Formula & System & Functional & Remark & Thermodynamic transition level ε(+1/0) relative to the 4H-SiC valence band maximum [eV] \\
\hline
a Si dangling bond (backed by three C) with N in place of the Si near the interface of SiO2 on the polar faces of 4H-SiC & 0.8 Å into the 4H-SiC from interface 1, the Si face, (0001), of 4H-SiC against SiO2 & DFT (r2SCAN) & one site in one model; the same calculation in HSE06 missed its lab check & 0.52 \\